DFT results

- surface reaction cyclo[C(CH2CH3)CH2CH2CH2CH](ads) → cyclo[C(CH2CH3)CH2CH2CHCH](ads) + H(ads) on Ni(111): harmonic transition-state theory on rev-vdW-DF2 (remark: this method missed its lab check on barriers) log10 of the forward rate coefficient in s⁻¹ at 200 °C 10.9, log10 of the forward rate coefficient in s⁻¹ at 300 °C 11.3, log10 of the forward rate coefficient in s⁻¹ at 400 °C 11.6, log10 of the reverse rate constant in s⁻¹ at 300 °C, per site at unit coverages 7.7, log10 of the reaction probability per gas-surface collision at 300 °C 0.0
- cyclo[CH(SiH3)CHCHCHCH](ads) → C5H5(ads) + SiH3(ads) over Si-terminated Mo3Si (110): harmonic transition-state theory on r2SCAN+rVV10//rev-vdW-DF2 (remark: the same calculation in rev-vdW-DF2 missed its lab check on barriers) log10 of the forward rate coefficient in s⁻¹ at 200 °C 10.0, log10 of the forward rate coefficient in s⁻¹ at 300 °C 10.7, log10 of the forward rate coefficient in s⁻¹ at 400 °C 11.2, log10 of the reverse rate constant in s⁻¹ at 300 °C, per site at unit coverages 9.2, log10 of the reaction probability per gas-surface collision at 300 °C 0.0
- Mo–Cl bond scission in MoCl* to give Mo* and Cl* on B-modified Mo(110) (23.2 B adatoms per nm²), lateral cell area: 1.12 nm²: harmonic transition-state theory on r2SCAN+rVV10//rev-vdW-DF2 (remark: the same calculation in rev-vdW-DF2 missed its lab check on clean surfaces' barriers) log10 of the forward rate coefficient in s⁻¹ at 200 °C -9.4, log10 of the forward rate coefficient in s⁻¹ at 300 °C -5.7, log10 of the forward rate coefficient in s⁻¹ at 400 °C -3.0, log10 of the reverse rate constant in s⁻¹ at 300 °C, per site at unit coverages 8.3
- reaction Rh(cyclo[CH2CHCHCHCHCH])(EtCp)* → Rh(EtCp)* + cyclo[CH2CHCHCHCHCH]* on Rh(211): harmonic transition-state theory on RPBE//rev-vdW-DF2 (remark: a bond is so stretched that an adsorbate may be little more than its pieces) log10 of the forward rate coefficient in s⁻¹ at 200 °C 10.7, log10 of the forward rate coefficient in s⁻¹ at 300 °C 11.1, log10 of the forward rate coefficient in s⁻¹ at 400 °C 11.4